DFT results

At the a mean-field microkinetic model on RPBE//rev-vdW-DF2 (worse than guessing on published processes) level, AB-type thermal ALD of Rh on Rh(111) (A = CpRh(CO)2, B = N₂H₄) (doses: 10 Pa for 2 s then 100 Pa for 10 s, with 5 s purges) (remark: this model missed its lab check; the model has no sink for the precursor's carbon, so any that stays limits growth; no sign that the precursor is stable) shows a maximum ALD window temperature in a 50–400 °C scan of 400 °C. At the a mean-field microkinetic model on r2SCAN+rVV10//rev-vdW-DF2 (worse than guessing on published processes) level, thermal ALD of Ru on Ru(0001) from Ru(CO)5, then N2O (doses: 10 Pa for 2 s then 100 Pa for 10 s, with 5 s purges) (remark: this model missed its lab check; the model has no sink for the precursor's carbon, so any that stays limits growth; no sign that the precursor is stable) shows a maximum ALD window temperature in a 50–400 °C scan of 75 °C.